Calculated properties

According to r²SCAN, KLiO in Cmce (+0.75% shear, axes [100] and [010]) has a lowest q = 0 optical phonon frequency ν_opt (minus sign if imaginary) of 24.91 cm^-1, a direction-averaged optical dielectric constant of 2.836 and a static refractive index n(0) averaged over directions of 1.684. According to r²SCAN, NaIrF6 in R-3m has a lowest q = 0 optical phonon frequency ν_opt (minus sign if imaginary) of -161.3 cm^-1. At the HSE level, MnGaGe in P4/nmm (uniaxially strained by -0.8% along [100]) shows a lowest q = 0 optical phonon frequency ν_opt (minus sign if imaginary) of 81.26 cm^-1. According to HSE, Zr2NiGe in P2_1/m has a lowest q = 0 optical phonon frequency ν_opt (minus sign if imaginary) of 94.03 cm^-1. According to rev-vdW-DF2, Al2Ge in P6_3/mmc has a lowest q = 0 optical phonon frequency ν_opt (minus sign if imaginary) of 38.43 cm^-1. According to GGA-PBEsol, MgHg4STe4 in Imm2 (uniaxially strained by -1% along [001]) has a lowest q = 0 optical phonon frequency ν_opt (minus sign if imaginary) of 13.77 cm^-1. At the PBEsol+SOC level, CaCuTeF in P4/nmm (-1.5% biaxial strain in the (001) plane) shows a lowest q = 0 optical phonon frequency ν_opt (minus sign if imaginary) of 51.54 cm^-1. At the MACE-MPA-0 (machine-learned potential) level, Co8SnGe in C2/m shows a lowest q = 0 optical phonon frequency ν_opt (minus sign if imaginary) of 77.95 cm^-1. According to GGA-PBEsol, MgTaRh2 in I4/mmm has a lowest q = 0 optical phonon frequency ν_opt (minus sign if imaginary) of 131.8 cm^-1, a basal-plane ρe-ph at 300 K of 53.29 μΩ cm, a c-axis resistivity due to electron-phonon scattering at 300 K of 7.941 μΩ cm, a λe-ph of 0.266 and an electron mean free path at 300 K of 10.36 nm. At the HISS+SOC level, Y2ZnNi3 in R-3m shows a lowest q = 0 optical phonon frequency ν_opt (minus sign if imaginary) of 39.41 cm^-1. According to PET-MAD-S 1.6 (machine-learned potential), Hg6ZnS2Se5 in R3m (+2.25% shear, axes [0001] and [1-100]) has a lowest q = 0 optical phonon frequency ν_opt (minus sign if imaginary) of 13.58 cm^-1. At the EAM (force field) level, Pt7Pd in Fm-3m shows a lowest q = 0 optical phonon frequency ν_opt (minus sign if imaginary) of 69.73 cm^-1. At the rVV10 level, CuSiO3 (copper(II) metasilicate) in Pmma (uniaxially strained by +1.5% along [010]) (remark: not the ground state) shows a lowest q = 0 optical phonon frequency ν_opt (minus sign if imaginary) of 46.66 cm^-1. According to r²SCAN, ZrGeO4 (zirconium orthogermanate) in Pmn2_1 has a lowest q = 0 optical phonon frequency ν_opt (minus sign if imaginary) of 114.7 cm^-1, an average lattice thermal conductivity at 300 K of 9.857 W m-1 K-1 and a mean κ_lat of the monoisotopic crystal at T = 300 K of 9.999 W m-1 K-1. At the r²SCAN level, LiC2O2 in C2/m ((010) plane strained biaxially by -1%) shows a lowest q = 0 optical phonon frequency ν_opt (minus sign if imaginary) of 87.86 cm^-1. According to HSE, Sr2CuO3 in Immm (+1% biaxial strain in the (010) plane) has a lowest q = 0 optical phonon frequency ν_opt (minus sign if imaginary) of 114.2 cm^-1. At the GGA-PBEsol level, Cr2AlB in P6_3/mmc (uniaxially strained by -1.6% along [11-20]) shows a lowest q = 0 optical phonon frequency ν_opt (minus sign if imaginary) of 113.9 cm^-1. According to GGA-PBEsol, Mg2SeTe in R-3m has a lowest q = 0 optical phonon frequency ν_opt (minus sign if imaginary) of 78.70 cm^-1, a direction-averaged optical dielectric constant of 7.940, an average lattice thermal conductivity at 300 K of 2.837 W m-1 K-1, a phonon thermal conductivity κph in the plane normal to c at 300 K of 2.668 W m-1 K-1, a lattice contribution to the c-axis thermal conductivity at 300 K of 3.176 W m-1 K-1 and a mean κ_lat of the monoisotopic crystal at T = 300 K of 2.876 W m-1 K-1. According to r²SCAN, CdHgZn6Se8 in P3m1 has a lowest q = 0 optical phonon frequency ν_opt (minus sign if imaginary) of 16.18 cm^-1 and a phonon thermal conductivity κph in the plane normal to c at 300 K of 3.340 W m-1 K-1. According to GGA-PBEsol, CaRu2GeAs in I4mm has a lowest q = 0 optical phonon frequency ν_opt (minus sign if imaginary) of 140.3 cm^-1, a basal-plane ρe-ph at 300 K of 32.88 μΩ cm, a c-axis resistivity due to electron-phonon scattering at 300 K of 21.45 μΩ cm, a λe-ph of 0.325 and an electron mean free path at 300 K of 6.286 nm. According to r²SCAN, Li3AgCl4 in I-42m has a lowest q = 0 optical phonon frequency ν_opt (minus sign if imaginary) of 54.15 cm^-1. According to GGA-PBEsol, SrCa4CdS6 in C2/m has a lowest q = 0 optical phonon frequency ν_opt (minus sign if imaginary) of 63.78 cm^-1, a direction-averaged optical dielectric constant of 5.573 and a static refractive index n(0) averaged over directions of 2.361. According to r²SCAN, Ga2B5N6P in R3m has a lowest q = 0 optical phonon frequency ν_opt (minus sign if imaginary) of 90.68 cm^-1. According to PET-OMat-S (machine-learned potential), Mn2Pt3 in I4/mmm (remark: not the ground state) has a lowest q = 0 optical phonon frequency ν_opt (minus sign if imaginary) of 65.17 cm^-1. According to PET-OMat-S (machine-learned potential), WZn7 in Fm-3m has a lowest q = 0 optical phonon frequency ν_opt (minus sign if imaginary) of 66.59 cm^-1. At the GGA-PBEsol level, Hf2TiAlC4 in Pmmm shows a lowest q = 0 optical phonon frequency ν_opt (minus sign if imaginary) of 128.1 cm^-1, a λe-ph of 0.460 and an electron mean free path at 300 K of 7.210 nm. According to DFT-LDA, LiBiOSe in P4/nmm has a lowest q = 0 optical phonon frequency ν_opt (minus sign if imaginary) of 58.64 cm^-1. According to GGA-PBEsol, Cu2ZnPbSe4 in I-42m has a lowest q = 0 optical phonon frequency ν_opt (minus sign if imaginary) of 53.25 cm^-1. According to DFT-LDA, AlSiTe3 in C2/m has a lowest q = 0 optical phonon frequency ν_opt (minus sign if imaginary) of 66.46 cm^-1. At the SevenNet-0 (machine-learned potential) level, CdHg2Zn2Te5 in R3m shows a lowest q = 0 optical phonon frequency ν_opt (minus sign if imaginary) of 17.68 cm^-1. At the PET-MAD-S 1.6 (machine-learned potential) level, CsK3S2 in P-4m2 shows a lowest q = 0 optical phonon frequency ν_opt (minus sign if imaginary) of 56.53 cm^-1, an average lattice thermal conductivity at 300 K of 0.928 W m-1 K-1, a phonon thermal conductivity κph in the plane normal to c at 300 K of 1.005 W m-1 K-1, a lattice contribution to the c-axis thermal conductivity at 300 K of 0.775 W m-1 K-1 and a mean κ_lat of the monoisotopic crystal at T = 300 K of 0.929 W m-1 K-1. According to HSE, YScIn2N4 in P4mm ((001) plane strained biaxially by +1%) (remark: doubtful: two programs disagree under PBEsol) has a lowest q = 0 optical phonon frequency ν_opt (minus sign if imaginary) of 96.83 cm^-1.